When NbRhNi4 (space group F-43m) is calculated with rev-vdW-DF2, the density of states N(E) averaged over approximately EF ± 0.4 eV is 1.174 states/eV per atom.

When an isolated sheet of TiS2 (titanium disulfide) (space group P63mc) (2-layer slab) is calculated with optPBE-vdW (remark: doubtful: the smearing may have much effect on the result), the electron affinity is 6.0 eV.

When a neutral Lu self-interstitial in LuF3 (lutetium fluoride) (space group Pm-3m) (32-atom supercell, Lu-rich conditions) is calculated with PET-OMat-S (machine-learned potential), the defect formation enthalpy ΔHf is 4.0 eV.

When a neutral Ni vacancy (site 1 of 2) in Ni2GaGeO6 (space group R3) (40 atoms per supercell, pure elements as reference) is calculated with DFT-PBEsol, the defect formation enthalpy ΔHf is 1.5 eV.

We ran DFT-r2SCAN on a Cs substitutional on Ba (site 2 of 2) in Ba4CoTaO8 (space group Cmmm) (1/12 substitution) and found that its a is 5.840 Å, its unit-cell parameter b is 13.21 Å, its c-axis lattice parameter is 5.802 Å, its mean dopant–neighbour distance over the 9 closest atoms is 2.971 Å and its relative variation of the volume per atom is 0.790 %.

We ran BEEF-vdW on ordered Ti3Fe2Al0.5In0.5 (space group I4/mmm) and found that its formation energy from the elements is -0.3 eV/atom.

When CoRhNi4Al8 (space group P2/m) is calculated with r²SCAN-L (remark: doubtful: it includes the strain energy of another functional's geometry), the excess enthalpy over a mechanical mixture of R-3m CoNi2Al4 and R-3m RhNi2Al4 is 2.116 meV per atom.

When the (110) face of Pd7SnP2 (space group Fmmm) (film thickness 5.9 Å) is calculated with DFT-PBEsol, the work function φ is 4.6 eV.

When In substituting for Ge in CoTl2GeO6 (space group R3) (1 in 4) is calculated with DFT-r2SCAN, the density of states N(E) averaged over approximately EF ± 0.4 eV is 0.178 states/eV per atom, the degree of spin polarisation around EF is -86.64 %, the M_tot per cell is 13.08 μ_B and the max. atomic spin moment ms is 2.755 μ_B.

We ran PBEsol+SOC on the (110) face of Pt3Ni2Au (space group P4/mmm) (film thickness 3.9 Å) and found that its density of states N(E) averaged over approximately EF ± 0.2 eV is 1.619 states/eV per atom, its max. atomic spin moment ms is 0.719 μ_B and its maximum absolute m_orb over all atomic sites is 0.117 μ_B.

When the (010) surface of CdSnO3 (space group P21/m) (6.5 Å film) is calculated with SG4, the electron affinity is 4.9 eV.

We ran BEEF-vdW on a S substitutional on N (site 2 of 3) in In4N3P (space group Pm) (1/12 substitution) (remark: doubtful: it includes the strain energy of another functional's geometry) and found that its substitutional energy is -1.2 eV.

When InAl2AsSb2 (space group Imm2) is calculated with WC, the V/N is 29 Å³ per atom.

When a Co substitutional on Ni in LaZr2NiN4 (space group Cmcm) (1/4 substitution) is calculated with DFT-r2SCAN, the a is 3.293 Å, the unit-cell parameter b is 11.11 Å, the c-axis lattice parameter is 11.16 Å, the mean dopant–neighbour distance over the 4 closest atoms is 1.930 Å and the relative variation of the volume per atom is 0.381 %.

We ran DFT-PBEsol on a P substitutional on C in BaCF (space group C2/m) (1/8 substitution) and found that its M_tot per cell is 1 μ_B and its max. atomic spin moment ms is 0.181 μ_B.

We ran r²SCAN+D3(BJ)-ATM+SOC on the (001) face of La2GaN3 (space group C2/c) (film thickness 11.9 Å) and found that its calculated bandgap energy is 1.9 eV.